DFT results

Fe2Co5Ni2Si in P4/mmm, (110) surface plane, 6.9 Å thick layer
functional: GGA-PBEsol
DOS within ~0.2 eV of E_F: 1.099 states/eV per atom
DOS spin polarization near E_F: -62.74 %
highest spin moment of any atom: 2.854 Bohr magnetons

Ba5LaO6 in C2/m, neutral Ba-site vacancy (site 2 of 3), 36-atom supercell
functional: r²SCAN
DOS within ~0.4 eV of E_F: 0.122 states/eV per atom

HfSnS4 in P21/m, nanosheet, 1-layer slab
functional: SevenNet-0+D3(BJ) (machine-learned potential)
energy of cleavage: 0.35 J/m2

Ga2BP3 in P3m1, (11-20) surface plane, 5.4 Å thick layer
functional: HISS
VBM depth below vacuum: 5.84 eV

NbI3Br in C2/m
functional: PET-OMAD-S (machine-learned potential)
remark: doubtful: it includes the strain energy of another functional's geometry
ΔE_f: -0.74 eV atom⁻¹

La2AgIn3 in P3m1
functional: HSE
remark: doubtful: it includes the strain energy of another functional's geometry
ΔE_f: -0.63 eV atom⁻¹

PuS in Fm-3m
functional: GGA-PBEsol
magnetic moment: 2.74 Bohr magnetons per atom

V3SiC in Pnma
functional: HSE
DOS within ~0.4 eV of E_F: 0.420 states/eV per atom

Hf2Ge in I4/mcm, Al substituting for Ge, 1 in 8
functional: r²SCAN
substitutional energy: 0.98 eV

Ti4Nb4Rh in I4/mmm
functional: HSE
computed energy band gap: 0.00 eV

CrMn2Pt in P4/mmm, Cu-on-Mn substitution, 25% Cu-doped
functional: GGA-PBEsol
remark: doubtful
DOS within ~0.4 eV of E_F: 0.716 states/eV per atom
DOS spin polarization near E_F: -46.65 %
total magnetic moment per cell: 2.993 Bohr magnetons
highest spin moment of any atom: 2.853 Bohr magnetons

VIrRh2 in P4/mmm
functional: rev-vdW-DF2
DOS within ~0.4 eV of E_F: 0.711 states/eV per atom

BaMgO2 in P4/nmm
functional: HSE
computed widest gap in the density of states around E_F: 4.167 eV
computed highest occupied to lowest unoccupied eigenvalue gap: 4.167 eV

Hf2TaNi in P4/mmm, (110) surface plane, 8.8 Å thick layer
functional: HSE
remark: doubtful: it includes the strain energy of another functional's geometry
surface energy: 1.92 J/m2

Ti2CoZn in P4/mmm
functional: HISS
computed energy band gap: 0.00 eV

CoAgCu in C2/m
functional: HSEsol
DOS within ~0.2 eV of E_F: 0.274 states/eV per atom
DOS spin polarization near E_F: -22.58 %

ScRh2Si2 in I4/mmm, (100) surface, 5.9 Å film
functional: r²SCAN+rVV10
DOS within ~0.2 eV of E_F: 0.474 states/eV per atom

Ru5Sn7 in I4mm
functional: r²SCAN
DOS within ~0.4 eV of E_F: 0.665 states/eV per atom

CaLa2RuO6 in P21/c, Ag-on-Ca substitution, 1/4 substitution
functional: r²SCANh
total magnetic moment per cell: 9 Bohr magnetons
highest spin moment of any atom: 1.568 Bohr magnetons

Pt4S3Se5 in Cm
functional: r²SCAN+D3(BJ)
remark: doubtful: the gap is so narrow that the bands may be crossed or inverted
computed E_g (direct): 0.371 eV

VCo in Pm-3m
functional: HSE
magnetic moment: 1.00 Bohr magnetons per atom

Au2PdSn in I-4m2, Ag substituting for Pd, 1 in 8
functional: HSE
substitutional energy: 0.84 eV

ZrInTe in I4/mmm
functional: HSE
computed energy band gap: 0.00 eV

NbSn2 in I4/mcm, (101) surface plane, 6.5 Å thick layer
functional: LDA
remark: doubtful: the cells may differ in a second way, such as a distortion that only some of them made, so their differences needn't come from the stated change
DOS within ~0.2 eV of E_F: 0.761 states/eV per atom

LaScZn2 in P4/mmm, (110) surface plane, 9.7 Å thick layer
functional: r²SCAN+SOC
remark: doubtful
DOS within ~0.2 eV of E_F: 1.035 states/eV per atom

InGa3Al2As6 in C2, (100) surface plane, 6.1 Å thick layer
functional: r²SCAN
surface energy: 0.81 J/m2

AgSnMnTe3 in P21/m, (100) surface plane, 15.1 Å thick layer
functional: HISS
magnetic moment: 0.67 Bohr magnetons per atom

Ga4Al2AsSb5 in P3m1, Bi-on-Sb substitution (site 3 of 5), 1/20 substitution
functional: r²SCAN
substitutional energy: 0.59 eV

W4S4Te3Se in Cm
functional: rev-vdW-DF2
ΔE_f: -0.51 eV atom⁻¹

Zr2Sn3S5Se5 in Cm
functional: r²SCAN
remark: doubtful: it includes the strain energy of another functional's geometry
ΔE_f: -0.91 eV atom⁻¹

ScCuOS in R-3m, (11-20) surface, 9.0 Å film
functional: r²SCAN+rVV10
VBM depth below vacuum: 4.95 eV

La3NOS2 in C2/m
functional: GGA-PBEsol
remark: without LO-TO splitting
highest-frequency Γ mode without LO–TO splitting: 530 1/cm